DFT results

W2In2PSi (Amm2) by PBE+D3(BJ) -> density of states within about 0.2 eV of the Fermi level 0.482 states/eV per atom
A15 Cr3Pt (Pm-3n), started as Pm-3n by DFT (PBEsol) -> density of states within about 0.2 eV of the Fermi level 1.471 states/eV per atom, energy relative to the P63/mmc structure -17.41 meV/atom